Simulation summary

Calculations on SeO2 in P42/mbc (-1% biaxial strain in the (001) plane) with rVV10 (remark: without LO-TO splitting) yield a top zone-centre optical mode of 868 cm⁻¹.